Simulation summary

r2SCAN run on monoclinic ZrO2 (P21/c), As on O's site, charge +1, on the O site with 3 Zr at 2.05 to 2.16 Å, atom: Zr with 6 O at 2.09 to 2.25 Å and 1 As at 2.54 Å, 2.4 Å from the defect finished: ground-state Bader charge of Zr = 2.48 e, Δq_Bader(Zr) relative to the pristine bulk = -0.18 e
r2SCAN run on monoclinic hafnia, zirconium–carbon complex (Zr_Hf–C_O), charge -2, on the O site with 4 Hf at 2.14 to 2.25 Å, atom: Zr with 6 O at 2.09 to 2.29 Å and 1 C at 2.10 Å, part of the defect finished: ground-state Bader charge of Zr = 2.48 e
r2SCAN run on HZO (Pc, No. 7), zirconium vacancy (V_Zr), polar orthorhombic phase, Hf and Zr in alternate (001) planes, charge -2, atom: Zr with 6 O at 2.00 to 2.27 Å, 3.8 Å from the defect finished: ground-state Bader charge of Zr = 2.63 e, Δq_Bader(Zr) relative to the pristine bulk = -0.04 e
r2SCAN run on zircon-type ZrSiO₄, hydrogen in an interstitial position (Hᵢ), charge state -1 finished: average Bader charge of 2 Zr atoms 4.1 Å from the defect center = 2.74 e
r2SCAN on r2SCAN+rVV10 geometries run on hydroxyl-terminated wurtzite ZnO(0001) with bridging OH at a surface density of 5.6 nm⁻², Zr atom (in Cl3Zr; bonded to 3 Cl, and to 2 O of the surface) of the adsorbed product of the step O-H* + ZrCl4 → O-ZrCl3* + HCl, surface coverage 0.92 nm⁻² (remark: the slab has an unscreened polarization field; the product may have lower forms) finished: ground-state Bader charge of Zr = 2.45 e